{"compound": "S4Y5", "space_group": "No. 166", "method": "DFT (r2SCAN)", "remark": "metallic, and in good metals electrons carry most of the heat", "ρ_calc [g/cc]": 4.63, "bulk modulus under hydrostatic loading [GPa]": 84.5, "TD [K]": 314, "minimum lattice thermal conductivity [W/(m·K)]": 0.73}